[transition-state theory on HSE06-D3(BJ)//r2SCAN+rVV10] amorphous HfO2 film surface with an areal OH density of 6.7/nm², reaction Hf(NMe2)4 → HfC8H24N4(H)* (in which the surface's O-H bond parts, with what it took from the surface in brackets; Hf(NMe2)4 = tetrakis(dimethylamido)hafnium) at a full inhibitor layer of 1-octanethiol (bound by OctSH + OH* → C8H17S* + H2O; 4.2 per nm²), 1.19 nm² cell, gas at 10 Pa (remark: not checked against measurements; from a constrained structure, not a true saddle; one patch of a glass that a learned potential made; the final products' energy is unknown; with estimated vibrations): base-10 logarithm of the per-site net rate in s⁻¹ at 150 °C, assuming no competing reactions = -45.7, base-10 logarithm of the per-site net rate in s⁻¹ at 250 °C, assuming no competing reactions = -38.0, base-10 logarithm of the per-site net rate in s⁻¹ at 350 °C, assuming no competing reactions = -32.7